Simulation summary

harmonic transition-state theory on rev-vdW-DF2 gives *N2H4 → *NH2NH + *H on CH2CHCH2*-precovered Mo(110), 2.7 CH2CHCH2* nm⁻² (slab area 1.12 × 10⁻¹⁴ cm² per cell) (remark: this method missed its lab check on clean surfaces' barriers; any barrier to entering the layer is left out) a log10 of the reactive sticking coefficient at 300 °C, neglecting site blocking by the layer of 0.0.
rev-vdW-DF2//r²SCAN+rVV10 gives tetrakis(ethylmethylamido)hafnium adsorbed on a full inhibitor layer of acetic acid (bound by AcOH → C2H3O2* + ½ H2; 7.4 per nm²), less one molecule per cell, on W (110), bare (1.48 nm² of surface per supercell) (remark: not checked against measurements) an adsorption energy for molecular (undissociated) adsorption, negative if favorable of -0.49 eV.
LC-ωPBE-D3(BJ)/SMD//B3LYP-D4 gives the aqueous cleavage of the Si-H bond of Si(GeH3)2F-H (a cluster model of SiGe) by HF2⁻ (3 further explicit waters, etchant at 1 mol/L, an alternative to the lowest path found, associative path) (remark: this method missed its lab check; rough, as a constrained structure stands in for a saddle) a Gibbs energy of activation at 25 °C taken as the largest increase from the reactants or any preceding minimum of 68.4 kJ mol⁻¹.
rev-vdW-DF2 gives the reaction CHNH* → HCN* + H* on Si-terminated ZrSi2(021) (axes c < a < b) (remark: this method missed its lab check) a forward activation barrier from the adsorbed reactant of 1.16 eV.
DFT-r2SCAN predicts that a Ga atom (bonded to 4 O; 3.27 Å from the defect) at interstitial H (charge -1; as H on metal; nearest metals Zn at 1.7 Å, Zn at 2.0 Å, Zn at 2.2 Å, Zn at 3.0 Å and Ga at 3.2 Å) in amorphous gallium zinc oxide with an atomic Ga:Zn ratio of 1:5 (remark: not checked against measurements; a learned potential made the glass; usually not the lowest form at this charge; without the cell's charged background, about 0.2 eV higher per unit of positive charge; with the core hole its sign may differ) has an initial-state Ga 1s binding energy relative to the average for gallium in the defect-free film of -0.51 eV and an initial-state gallium 1s core-electron binding energy minus that of the same atom without the defect of -0.21 eV.
LAK on r²SCAN geometries gives an O atom (bonded to 2 Ga and 2 Zn; 2.64 Å from the defect) at an O vacancy (charge 0; the missing O was bonded to 1 In, 1 Ga and 2 Zn; nearest metals In at 1.6 Å, Zn at 1.8 Å, Ga at 2.3 Å, Zn at 2.8 Å and Ga at 3.4 Å) in InGaZnO4 (amorphous, quench rate = 270 K/ps) (remark: such values missed their lab check; a learned potential made the glass) a ¹⁷O quadrupole coupling constant (C_Q) of 2.22 MHz.
PBEsol on r²SCAN geometries predicts that Si_W in cubic WN (Pm-3m, No. 221) (chemical potentials bounded by the elemental phases or spontaneous vacancy formation, competing compounds not considered) (remark: not checked against measurements) has a solution energy of Si under W-rich conditions, relative to bulk Si of 2.15 eV and a solution energy of Si under N-rich conditions, relative to bulk Si of 1.05 eV.
transition-state theory on HSE06-D3(BJ)//r²SCAN+rVV10 predicts that the reaction OH* + EtOH → OEt* + H2O (EtOH = ethanol) on hydroxylated (-111) surface of monoclinic ZrO2, with 4.5 bridging OH groups per nm² (in-plane cell area 1.33 nm², pressure of the gas 10 Pa) (remark: not checked against measurements; an upper limit) has a kB T² d ln k_des/dT for the gaseous product at 250 °C of 1.18 eV and a decadic logarithm of the rate constant for release of the gaseous product from the surface in s⁻¹ at 250 °C of 5.5.
DFT-r2SCAN predicts that ordered Si-for-As substitution (1 per 8 As sites) in GaAs (F-43m, No. 216) (electrically neutral F-43m cell of Ga8As7Si, tensile test along [111], fully relaxed apart from the imposed strain) has a dilatation at 1% applied strain in tension of 0.5 %, a dilatation at 2.5% applied strain in tension of 1.4 %, a dilatation at 5% applied strain in tension of 2.9 %, a dilatation at 7.5% applied strain in tension of 4.6 %, a dilatation at 10% applied strain in tension of 6.4 % and a dilatation at 12.5% applied strain in tension of 8.4 %.
r²SCAN+rVV10 gives 2H-WS2 (monolayer, free-standing), defect: V_W a stable charge state at midgap Fermi level of 0.00 e.
DFT-r2SCAN gives an interstitial O2 molecule in a-InZnO with In:Zn = 2:1 (charge -1, as a superoxide ion, with O bonded to In at 2.36 Å, and O bonded to In at 2.33 Å, In at 2.38 Å) (remark: a learned potential made the glass) a d(O–O) of 1.322 angstrom, an ω_max of the defect (harmonic, host fixed) of 1166 cm-1 and an average Bader charge of those O atoms of -0.39 e.
RPBE//rev-vdW-DF2 gives the reaction Zn(C2H5)(acac)* → Zn(acac)* + C2H5* on Cu(111) (acac: acetylacetonate) (remark: this method puts whole depositions too far uphill) a reaction energy at infinite separation of the adsorbed species of -0.25 eV.
PBE0-D3(BJ)//ωB97X-D3(BJ) predicts that the gas-phase dissociative electron attachment e⁻ + SnHMe3 → SnHMe2⁻ + CH3 (remark: not checked against measurements) has a thermodynamic energy threshold E_thr at 0 K of 1.34 eV.
rev-vdW-DF2 on r²SCAN+rVV10 geometries gives the reaction Si-C + HF → Si-F + H-C of one molecule with one Si-C bond in amorphous SiOCN with 11 at.% H (Si40O40N18C10H14 model) (at one 1.84 Å bond picked for a low transition state, with the attacked Si bonded to 2 O, 1 N and 1 C, and the leaving C to 4 Si at angles of 96°, 103° and 119° to the bond) (remark: not checked against measurements; the glass is a bond-switching model) an encounter complex energy relative to the infinitely separated molecule and glass of -0.51 eV.
HSE06 on r²SCAN+rVV10 geometries gives orthorhombic Pca2_1 ZrO2 with La and Ge on 6.25% and 3.12% of the cation sites and compensating V_O on 1.56% of the O sites (stress-free, one Zr29La2GeO63 SQS, most favourable unconstrained ferroelectric reversal path identified in a cell of 32 f.u.) (remark: not checked against measurements; its saddle is one of uniform reversal) a ferroelectric switching barrier of 20.6 meV per formula unit.
DFT-PBEsol predicts that HfO2 (Pbcn, SG 60) with silicon at 6.25% of cation sites (epitaxial constraint: polar phase (001), biaxial strain -1%, orientation of lowest energy for this phase, 1 SQS, Hf30Si2O64) (remark: not checked against measurements) has a shortest pseudocubic lattice parameter of 4.938 angstrom, an intermediate pseudo-cubic cell parameter of 5.212 angstrom and a length of the longest pseudocubic cell edge of 5.564 angstrom.
DFT-HSE06 predicts that Y-doped wurtzite ZnO with Y on 8.33% of cation sites and charge-compensating vacancies on 4.17% of cation sites (fully relaxed, single Zn42Y4O48 SQS) (remark: this method missed its lab check) has a calculated electronic band gap (counting any defect levels) of 2.62 eV.
ωB97M-V/C-PCM//B3LYP-D4 gives the rupture of the Ti–O linkage of Ti(OH)3–OSi(OH)3 (a molecular model of titanium silicate) on reaction with H3PO4 in water (3 additional explicit water molecules, 1 M etchant, pathway in which the metal first binds the incoming group) (remark: this method missed its lab check; includes the metal's uptake of water; the metal may hold too few waters; forms with a further bridge, which can be much lower, were left out) a ΔG(separated reactants → product complex) at 25 °C of 3.3 kJ mol⁻¹.
r²SCAN+rVV10//rev-vdW-DF2 gives an adlayer of RhCp on Rh(211) (slab area 1.78 × 10⁻¹⁴ cm² per cell) (remark: not checked against measurements; lies above a mixture of thinner and denser layers in rev-vdW-DF2; the slab's lower magnetic state isn't used) an average formation energy per adsorbate at a coverage of 3.9 nm⁻², relative to bulk Rh and gas-phase CH4 and H2 of 5.20 eV.
scalar-relativistic Hartree-Fock gives the isolated neutral Al–Sc diatomic system (different orbitals for different spins, lowest state found) (remark: unlike r2SCAN's) a Nα − Nβ at R = 0.8 Å of 2, a Nα − Nβ at R = 1.1 Å of 4, a Nα − Nβ at R = 1.6 Å of 2, a Nα − Nβ at R = 1.8 Å of 4, a Nα − Nβ at R = 2 Å of 4 and a Nα − Nβ at R = 2.4 Å of 4.
DFT-PBEsol gives one adsorbed Au atom at a B-type step (triangular, {111}-like step face) on Au(111) (remark: the same calculation in r2SCAN+rVV10 missed its lab check on metal adatoms) an Ead at the lower side of the step edge (isolated-atom reference, negative = stable) of -3.492 eV.
DFT-PBEsol gives Mo at the [1-100](11-22) STGB in hcp Ru (tilt axis [1-100], boundary plane (11-22)) (areal solute density 1/0.95 nm⁻²) (remark: only its sign in r2SCAN was checked against measurements) a Rice-Wang change in cleavage work per impurity atom (negative when embrittling), impurity left in place on cleavage of 0.18 eV.
PBE0-D3(BJ)//ωB97X-D3(BJ) predicts that the gas-phase dissociative electron attachment e⁻ + PH2Ph → PH2⁻ + Ph (remark: not checked against measurements) has a thermodynamic energy threshold E_thr at 0 K of 2.27 eV.
DFT-HSE06 gives V_O–V_Al in rhombohedral LaAlO3 (R-3c, No. 167) (most favourable atomic arrangement for each defect charge) (remark: not checked against measurements) a transition level ε(3-/2-) measured from the VBM of 4.70 eV.